First-principles data

According to PBE+D3(BJ), ordered HfS1.2Se0.8 in Cm, no. 8 (biaxially strained by -2% in the (001) plane) has a largest Hf–ligand distance in the first coordination shell of 2.657 Å and a strain perpendicular to the (001) plane of 0.744 %. According to DFT (PBE), ordered Hf0.75Ti0.25N in C2/m, no. 12 (biaxially strained by +1.5% in the (010) plane) has a largest Hf–ligand distance in the first coordination shell of 2.332 Å and a strain perpendicular to the (010) plane of -0.968 %. At the DFT (PBEsol) level, ordered Hf0.25Ti0.75O2 in C2/m, no. 12 (uniaxial strain ε = -3% along [010]) shows a largest Hf–ligand distance in the first coordination shell of 2.067 Å and a mean transverse normal strain of 1.017 %. At the DFT (PBE) level, Hf3Ta2NbC6 in C2/m, no. 12 (biaxially strained by -2% in the (001) plane) shows a largest Hf–ligand distance in the first coordination shell of 2.289 Å and a strain perpendicular to the (001) plane of 1.266 %. At the DFT (PBEsol) level, Hf3VO8 in C2/m (+2% uniaxial strain along [010]) shows a largest Hf–ligand distance in the first coordination shell of 2.119 Å and a mean transverse normal strain of -0.686 %. At the DFT (PBE) level, HfSnO4 in Cmmm (+1% uniaxial strain along [001]) shows a largest Hf–ligand distance in the first coordination shell of 2.099 Å and a mean transverse normal strain of -0.326 %. At the DFT (PBEsol) level, ordered Hf0.5Ti0.5Si in Pmc21, no. 26 shows a largest Hf–ligand distance in the first coordination shell of 2.839 Å. According to DFT (r2SCAN), ordered Hf0.5Ti0.5O2 in Pmc21, no. 26 (biaxially strained by +1.5% in the (100) plane) has a largest Hf–ligand distance in the first coordination shell of 2.159 Å and a strain perpendicular to the (100) plane of -0.751 %. According to DFT (PBE), Hf3N2O3 in Cmcm, no. 63 (under 2 GPa pressure) has a largest Hf–ligand distance in the first coordination shell of 2.307 Å and a (V − V0)/V0 of -1.062 %. At the DFT (PBEsol) level, HfTi3N4 in Cmmm (+2% biaxial strain in the (001) plane) shows a largest Hf–ligand distance in the first coordination shell of 2.216 Å and a strain perpendicular to the (001) plane of -1.274 %. According to DFT (r2SCAN), FeB-type HfSi (uniaxial strain ε = +1% along [100]) has a largest Hf–ligand distance in the first coordination shell of 2.893 Å and a mean transverse normal strain of -0.280 %. At the DFT (PBE) level, HfTi2 in C2/m (+2.4% uniaxial strain along [001]) shows a largest Hf–ligand distance in the first coordination shell of 3.139 Å and a mean transverse normal strain of -0.752 %. According to DFT (PBE), HfGeSiN4 in Cm, no. 8 (biaxially strained by +1.2% in the (001) plane) has a largest Hf–ligand distance in the first coordination shell of 2.261 Å and a strain perpendicular to the (001) plane of -1.018 %. According to DFT (PBE), Hf2ZrTiO8 in Cmm2, no. 35 (uniaxial strain ε = -3% along [100]) has a largest Hf–ligand distance in the first coordination shell of 2.136 Å and a mean transverse normal strain of 0.511 %. According to DFT (PBE), ordered Hf0.5Ti0.5N in Pmmn, no. 59 (biaxially strained by -0.75% in the (001) plane) has a largest Hf–ligand distance in the first coordination shell of 2.260 Å and a strain perpendicular to the (001) plane of 0.475 %. According to DFT (r2SCAN), ordered Hf0.125Ti0.875Si in Pm, no. 6 (uniaxial strain ε = -1% along [010]) has a largest Hf–ligand distance in the first coordination shell of 2.831 Å and a mean transverse normal strain of 0.309 %. At the DFT (PBE) level, HfZrTi2Si4 in Pm, no. 6 (biaxially strained by +0.5% in the (001) plane) shows a largest Hf–ligand distance in the first coordination shell of 2.841 Å and a strain perpendicular to the (001) plane of -0.422 %. At the DFT (PBE) level, HfTiSiGe in Pmm2, no. 25 (under 8 GPa pressure) shows a largest Hf–ligand distance in the first coordination shell of 3.003 Å and a (V − V0)/V0 of -6.435 %. At the DFT (PBE) level, ordered Hf0.75Zr0.25O2 in Amm2, no. 38 shows a largest Hf–ligand distance in the first coordination shell of 2.065 Å. According to DFT (PBE), Hf2TiRuN4 in Pmmm (at 4 GPa) has a largest Hf–ligand distance in the first coordination shell of 2.222 Å and a (V − V0)/V0 of -1.423 %. According to DFT (PBEsol), HfSn3O8 in P2/m, no. 10 (biaxially strained by +1.2% in the (001) plane) has a largest Hf–ligand distance in the first coordination shell of 2.081 Å and a strain perpendicular to the (001) plane of -1.552 %. At the DFT (PBEsol) level, HfTi3Si3Ge in Pm, no. 6 (biaxially strained by -1.6% in the (010) plane) shows a largest Hf–ligand distance in the first coordination shell of 2.860 Å and a strain perpendicular to the (010) plane of 1.234 %. According to DFT (r2SCAN), HfZrTi2O8 in C222, no. 21 (uniaxial strain ε = +1.5% along [010]) has a largest Hf–ligand distance in the first coordination shell of 2.161 Å and a mean transverse normal strain of -0.465 %. According to PBE+D3(BJ), HfSnCl8 in P2 (-1.5% uniaxial strain along [100]) has a largest Hf–ligand distance in the first coordination shell of 2.657 Å and a mean transverse normal strain of 0.423 %.